{"compound": "reaction Ru(Me-amd)2(CO)* → Ru(Me-amd)(CO)* + Me-amd* on Ru(10-11)", "system": "Me-amd: N,N'-dimethylacetamidinate", "method": "rev-vdW-DF2", "Ru-N distance in the transition state (breaking bond) [Å]": 2.52, "magnitude of the transition state's imaginary frequency (rigid slab) [cm-1]": 99, "net Bader charge on the adsorbate in the transition state [e]": -0.86, "zero-point correction to the forward barrier [eV]": -0.03}